DFT results

ordered W0.375Mo0.625 (Pmm2), Nb_Mo defect (site 3 of 5), 1 in 20 | r²SCAN | substitution energy: -0.37 eV
Ti2TaB6 (P6/mmm), Ga substituting for B, 1 in 18 | PET-OMAD-S (machine-learned potential) | substitution energy: 3.69 eV
GePdPt (P63mc), As_Ge defect, 1 in 12 | r²SCAN | substitution energy: 0.47 eV
Ga4Sb2SeSn (I-42m), Te_Sb defect, 1 in 8 | AM05 (remark: doubtful: it includes the strain energy of another functional's geometry) | substitution energy: 0.02 eV
AgPPd5 (P4/mmm), In_Ag defect, 1 in 4 | r²SCAN | substitution energy: -1.98 eV
PtTe (R-3m), Re_Pt defect, 1 in 14 | TM (remark: doubtful: it includes the strain energy of another functional's geometry) | substitution energy: 2.12 eV
CdHg2STe2 (Imm2), Au_Hg defect (next to 4 Te), 1 in 10 | r²SCAN | substitution energy: 0.80 eV
Cu8InMg3 (P3m1), Sn_Mg defect (next to 12 Cu, 1 In and 3 Mg), 1 in 9 | optB88-vdW (remark: doubtful: it includes the strain energy of another functional's geometry) | substitution energy: 0.59 eV
hexagonal chromium disilicide, Ta_Cr defect, 1 in 9 | r²SCAN | substitution energy: 0.31 eV
Ag7Al5Y (C2), Ge_Al defect (next to 6 Ag and 4 Al), 1 in 10 | SevenNet-0 (machine-learned potential) | substitution energy: 0.45 eV
magnesium chromate(VI) (C2/m), P_O defect (site 3 of 5), 1 in 32 | LDA (remark: doubtful: it includes the strain energy of another functional's geometry) | substitution energy: 4.82 eV
O7SnTi3 (P21/m), Ag_Sn defect, 1 in 4 | r²SCAN | substitution energy: 1.81 eV
ordered Cd0.125Zn0.875S (Pm), Hg_Zn defect (site 4 of 7), 1 in 14 | GGA-PBEsol | substitution energy: 1.40 eV
AgO7P2Sc (C2), As_P defect, 1 in 6 | r²SCAN (remark: doubtful) | substitution energy: 3.93 eV
RbBi2 (Fd-3m), In substituting for Bi, 1 in 16 | GGA-PBEsol (remark: doubtful: the k-mesh, or the interpolation on it, may be too coarse) | substitution energy: 0.60 eV
GaIn3N6Sc2 (P3m1), Hg_In defect (site 1 of 3), 1 in 9 | HSE06 (remark: doubtful: it includes the strain energy of another functional's geometry) | substitution energy: 3.76 eV
As3GaIn3P (P3m1), Si_As defect (next to 3 Ga and 1 In), 1 in 12 | r²SCAN | substitution energy: 1.53 eV
AlPd3Pt4 (C2/m), Cd_Al defect, 1 in 4 | optB86b-vdW (remark: doubtful: it includes the strain energy of another functional's geometry) | substitution energy: 2.13 eV
ordered GaP0.75Sb0.25 (P1), Te_Sb defect, 1 in 4 | SevenNet-l3i5 (machine-learned potential) | substitution energy: -0.50 eV
Ir2PtNiAl4 (P4mm), Ru substituting for Ir (8-fold site), 1 in 8 | r2SCAN+rVV10 | substitution energy: 0.11 eV
LiO6RuSc2 (P21/c), Ca_Sc defect, 1 in 8 | PET-OMat-S (machine-learned potential) (remark: not the ground state) | substitution energy: 2.35 eV
α-rubidium azide (I4/mcm), Ra_Rb defect, 1 in 8 | BEEF-vdW | substitution energy: 0.98 eV
La3OSc (R-3m), S_O defect, 1 in 7 | LDA (remark: doubtful: it includes the strain energy of another functional's geometry) | substitution energy: 2.98 eV
Al3Ga2In2N7 (Cm), B_Al defect (site 3 of 3), 1 in 6 | rev-vdW-DF2 (remark: doubtful: it includes the strain energy of another functional's geometry) | substitution energy: 2.63 eV